{"formula": "Ca4Ag2Au", "sg": "R-3m", "xc": "r2SCAN meta-GGA", "mean Bader charge on calcium atoms [e]": 1.31, "mean Bader charge on silver atoms [e]": -1.74, "mean Bader charge on gold atoms [e]": -1.74}
{"formula": "orthorhombic Al2IrSc8", "sg": "Immm, No. 71", "xc": "r2SCAN meta-GGA", "mean Bader charge on scandium atoms [e]": 1.15, "mean Bader charge on iridium atoms [e]": -3.80, "mean Bader charge on aluminum atoms [e]": -2.70}
{"formula": "tetragonal AgBaSe2", "sg": "P4/nmm, No. 129", "xc": "r²SCAN+rVV10", "mean Bader charge on silver atoms [e]": 0.23, "mean Bader charge on barium atoms [e]": 1.40, "mean Bader charge on selenium atoms [e]": -0.81}
{"formula": "Y3Mg7Ir4", "sg": "C2/m", "xc": "r2SCAN meta-GGA", "mean Bader charge on yttrium atoms [e]": 1.65, "mean Bader charge on magnesium atoms [e]": 1.39, "mean Bader charge on iridium atoms [e]": -3.67}
{"formula": "monoclinic C11H10N2O2", "sg": "P2_1, No. 4", "xc": "r²SCAN+rVV10", "mean Bader charge on carbon atoms [e]": 0.36, "mean Bader charge on hydrogen atoms [e]": 0.12, "mean Bader charge on oxygen atoms [e]": -1.25, "mean Bader charge on nitrogen atoms [e]": -1.33}
{"formula": "orthorhombic RaSiN2", "sg": "Cmce, No. 64", "xc": "r2SCAN meta-GGA", "mean Bader charge on radium atoms [e]": 1.51, "mean Bader charge on silicon atoms [e]": 3.14, "mean Bader charge on nitrogen atoms [e]": -2.32}
{"formula": "cubic EuC10", "sg": "Im-3, No. 204", "xc": "r2SCAN meta-GGA", "mean Bader charge on europium atoms [e]": 1.42, "mean Bader charge on carbon atoms [e]": -0.14}
{"formula": "Ba3Sn2P4", "sg": "C2/c", "xc": "r²SCAN+rVV10", "mean Bader charge on barium atoms [e]": 1.39, "mean Bader charge on tin atoms [e]": 0.59, "mean Bader charge on phosphorus atoms [e]": -1.34}
{"formula": "monoclinic PdCuKS5", "sg": "P2_1/m, No. 11", "xc": "r2SCAN meta-GGA", "mean Bader charge on potassium atoms [e]": 0.85, "mean Bader charge on copper atoms [e]": 0.54, "mean Bader charge on palladium atoms [e]": 0.30, "mean Bader charge on sulfur atoms [e]": -0.34}
{"formula": "monoclinic MoCu2CsBr8", "sg": "C2/m, No. 12", "xc": "r²SCAN+U+rVV10", "mean Bader charge on cesium atoms [e]": 0.87, "mean Bader charge on copper atoms [e]": 0.79, "mean Bader charge on molybdenum atoms [e]": 1.56, "mean Bader charge on bromine atoms [e]": -0.50}
{"formula": "monoclinic Sc2LaRb3Te6", "sg": "C2/m, No. 12", "xc": "r²SCAN+rVV10", "mean Bader charge on rubidium atoms [e]": 0.77, "mean Bader charge on lanthanum atoms [e]": 1.75, "mean Bader charge on scandium atoms [e]": 1.73, "mean Bader charge on tellurium atoms [e]": -1.25}
{"formula": "trigonal Mn2Tl3GeCl9", "sg": "P-3m1, No. 164", "xc": "r²SCAN+U+rVV10", "mean Bader charge on thallium atoms [e]": 0.81, "mean Bader charge on manganese atoms [e]": 1.46, "mean Bader charge on germanium atoms [e]": 1.22, "mean Bader charge on chlorine atoms [e]": -0.73}
{"formula": "orthorhombic AlMg6Ca", "sg": "Amm2, No. 38", "xc": "r2SCAN meta-GGA", "mean Bader charge on calcium atoms [e]": 1.17, "mean Bader charge on magnesium atoms [e]": 0.28, "mean Bader charge on aluminum atoms [e]": -2.79}
{"formula": "triclinic Nb2O5", "sg": "P1, No. 1", "xc": "r2SCAN meta-GGA", "mean Bader charge on niobium atoms [e]": 2.88, "mean Bader charge on oxygen atoms [e]": -1.15}
{"formula": "hexagonal Au3Pd2Mn3", "sg": "P-62m, No. 189", "xc": "r2SCAN meta-GGA", "mean Bader charge on manganese atoms [e]": 0.94, "mean Bader charge on palladium atoms [e]": -0.65, "mean Bader charge on gold atoms [e]": -0.50}
{"formula": "cubic AgNi6La12", "sg": "Im-3, No. 204", "xc": "r2SCAN meta-GGA", "mean Bader charge on lanthanum atoms [e]": 0.86, "mean Bader charge on nickel atoms [e]": -1.35, "mean Bader charge on silver atoms [e]": -1.69}